Simulation summary

Task: estimate the r2SCAN meta-GGA result for Si on C's site near the interface of nitrided SiO2 on the polar faces of 4H-SiC (0.7 Å into the 4H-SiC from interface 1, the Si face, (0001), of 4H-SiC against nitrided SiO2, at a site bonded to 4 Si) (remark: one site in one model; includes a wider rearrangement of the stack; the same calculation in HSE06 missed its lab check).
Answer: transition level above valence band of 4H-SiC (+1/0) 1.00 eV

Task: estimate the r2SCAN meta-GGA result for a carbon vacancy close to the interface between an Al2O3 overlayer and 4H-SiC(0001) (in 4H-SiC at a depth of 1.4 Å from its Si-face (0001) interface with Al2O3 (no. 1), 4 Si in the site's first shell) (remark: one site in one model; a metastable level in HSE06; the defect moves or rebonds away from this site; the same calculation in HSE06 missed its lab check).
Answer: transition level above valence band of 4H-SiC (+2/+1) 1.64 eV and transition level above valence band of 4H-SiC (+1/0) 1.36 eV